DFT results

Compound & Space group & Case & Functional & Remark & Result \\
\hline
Ba2Zn4Bi3P & C222 & +3% biaxial strain in the (001) plane & HSE & doubtful & DOS within ~0.2 eV of E$_F$ 0.212 states/eV per atom; energy difference ΔE with respect to the unstrained lattice 11.97 meV per atom \\
CuGeAsTe & R3m & - & r²SCAN & - & lattice constant a 4.112 Å; c 20.11 Å; theoretical density 5.728 g/cm3; average nearest-neighbor distance 2.438 Å \\